{"compound": "an antiparallel bilayer of MgBr2 on HfSe2 in AbC BaC stacking", "system": "sites lettered from the bottom, anions in capitals, strained to a common lattice", "method": "optB86b-vdW", "remark": "not checked against measurements", "Δφ (electrostatic potential in vacuum, above minus below) [mV]": 81.7, "interlayer shear mode (SM) frequency for rigid layers [1/cm]": 12.0, "out-of-plane rigid-layer mode frequency [1/cm]": 29.2}
{"compound": "amorphous InGaZnO4 of low density (5.53 g/cm³)", "system": "In atom (with a share of the trapped electrons; neighbours O at 2.12, 2.14, 2.15 and 2.22 Å; nearest metal In at 2.81 Å; 2.49 Å from the defect) at an O vacancy holding one H (charge -1; as H on metal; the missing O was bonded to 3 In and 1 Zn; nearest metals Zn at 2.1 Å, In at 2.3 Å, In at 2.5 Å, In at 2.5 Å and In at 2.8 Å)", "method": "LAK ΔSCF on r2SCAN geometries", "remark": "not checked against measurements; a learned potential made the glass; it may ionize in a larger cell; metals trap two of the electrons, and in HSE06 such forms are almost never as stable as charge +1; without the cell's charged background, about 0.2 eV higher per unit of positive charge", "In 3d binding energy relative to the average for indium in the defect-free film [eV]": -0.42}